Simulation summary

MgBe4Se2S3 (Cmc21) by r2SCAN+rVV10 => E_form -1.16 eV per atom
monazite-type yttrium phosphate by r2SCAN meta-GGA => E_form -3.27 eV per atom
monoclinic La5N4H (C2/m) by r2SCAN meta-GGA => E_form -1.36 eV per atom
orthorhombic Cd2(OH)2ClF (Pmc21) by r2SCAN+rVV10 => E_form -1.49 eV per atom
ZrMo3N6 (P63/mcm) by r2SCAN meta-GGA => E_form -0.77 eV per atom
monoclinic La2ThScNi4 (P21/m) by r2SCAN meta-GGA => E_form -0.34 eV per atom
K4F3 (R-3m) by r2SCAN meta-GGA => E_form -2.47 eV per atom
tetragonal PbO2 (lead dioxide) (I41/amd) by r2SCAN meta-GGA => E_form -0.89 eV per atom [observed: PbO2 (P42/mnm): formation enthalpy = -274 kJ/mol (298 K)]
orthorhombic SrAs (Immm) by r2SCAN meta-GGA => E_form -1.21 eV per atom
Ac2SbN (P21/m) by r2SCAN meta-GGA => E_form -1.47 eV per atom
NaBaAgSiO4 (I-4) by r2SCAN meta-GGA => E_form -2.36 eV per atom
monoclinic Li2MgB4C4 (C2/c) by r2SCAN+rVV10 => E_form -0.34 eV per atom